Formula  Case  Functional  Remark  Result
amorphous In-Ga-Zn oxide (In:Ga:Zn = 10:1:1)  O atom (bonded to 3 In and 1 Zn; 3.22 Å from the defect) at an O vacancy (charge +2; the missing O was bonded to 2 In and 1 Zn; nearest metals In at 2.1 Å, Zn at 2.2 Å, In at 2.6 Å, In at 3.3 Å and In at 3.4 Å)  HSE06 on r²SCAN geometries  such values missed their lab check; a learned potential made the glass  ¹⁷O quadrupolar coupling constant C_Q 2.84 MHz
amorphous InGaZnO_x (In/Ga/Zn molar ratio 1/3/2)  O atom (bonded to 2 Ga and 1 Zn; 2.73 Å from the defect) at an O vacancy holding two H (charge 0; as two H on metals; the missing O was bonded to 2 Ga and 1 Zn; nearest metals Ga at 1.7 Å, Zn at 2.0 Å, Ga at 2.0 Å, Ga at 3.1 Å and In at 3.4 Å)  HSE06 on r²SCAN geometries  such values missed their lab check; a learned potential made the glass  ¹⁷O quadrupolar coupling constant C_Q 4.90 MHz
amorphous InGaZnO_x (In/Ga/Zn molar ratio 3/1/2)  O atom (bonded to 2 In and 2 Zn; 3.42 Å from the defect) at an O vacancy holding two H (charge +2; as one H on metal and a hydroxyl; the missing O was bonded to 1 In, 1 Ga and 2 Zn; nearest metals Zn at 1.7 Å, Ga at 2.0 Å, Zn at 2.1 Å, In at 3.0 Å and Ga at 3.4 Å)  r2SCAN  such values missed their lab check; a learned potential made the glass; includes a lasting rearrangement of the glass  ¹⁷O quadrupolar coupling constant C_Q -1.84 MHz; EFG tensor asymmetry 0.41
amorphous InGaZnO_x (In/Ga/Zn molar ratio 3/2/1)  O atom (bonded to 2 Ga and 1 Zn; 2.69 Å from the defect) at an O vacancy holding one H (charge -1; as H on metal; the missing O was bonded to 2 In, 1 Ga and 1 Zn; nearest metals Ga at 2.1 Å, In at 2.1 Å, Zn at 2.4 Å, In at 2.5 Å and In at 3.6 Å)  HSE06 on r²SCAN geometries  such values missed their lab check; a learned potential made the glass; metals trap two of the electrons, and in HSE06 such forms are almost never as stable as charge +1; includes a lasting rearrangement of the glass  ¹⁷O quadrupolar coupling constant C_Q 3.35 MHz